DFT results

At the r²SCAN+rVV10 level, Sr(OH)2·2H2O in #42 shows a density of 2.41 g/cm³, an energy above competing phases of 92 meV/atom and a cohesive energy of 3.91 eV/atom.
At the DFT (PBE) level, NbLuNS in #186 shows a calculated band gap of 0.0 eV.
At the r²SCAN+D4 level, SbCl5·H2O in #1 shows a calculated band gap of 3.0 eV.
At the r2SCAN meta-GGA level, AuLaGe in #186 shows an energy of formation of -1.0 eV/atom.
According to DFT (PBE), BeNi2As in #59 has a net moment of 0.0 μB/atom.
According to r2SCAN meta-GGA, TiCuSr2O5 in #123 has a net moment of 0.0 μB/atom.
At the r2SCAN meta-GGA level, AlBa2H7 in #15 shows a density of 3.64 g/cm³, an energy above competing phases of -32 meV/atom and a cohesive energy of 2.93 eV/atom.
At the HSEsol level, Mg3CaCsP3 in #25 shows an energy of formation of -0.8 eV/atom.
At the r²SCANh level, Be2CuB in #225 shows a volume of 8 Å³/atom.
According to r²SCAN+rVV10, PbCsSb in #44 has a density of 6.27 g/cm³, an energy above competing phases of 16 meV/atom and a cohesive energy of 2.67 eV/atom.
At the r²SCAN+U level, NiCoCl4 in Imma shows a net moment of 0.8 μB/atom.
At the r²SCAN+U level, VFeCs2F6 in #5 shows a largest atomic moment of 3.41 μB, a magnetisation of 0.00 T and a lead of parallel spins over the best other order of -52 meV per magnetic atom.
According to r2SCAN meta-GGA, Al4GaCo2 in #38 has a net moment of 0.0 μB/atom.
According to r2SCAN meta-GGA, K2Ge2O5 in #1 has an energy of formation of -1.8 eV/atom.
At the DFT (PBE) level, Pd3NaO4 in #223 shows an energy of formation of -0.7 eV/atom.
According to HSE06 hybrid DFT, AuLaO2 in #166 has a calculated band gap of 3.8 eV.